Computed values

tetragonal CaIrAuGa2 [P4/nmm] by r²SCAN -> real permittivity ε′ at 633 nm -9.0, imaginary part of the dielectric constant at a wavelength of 633 nm 16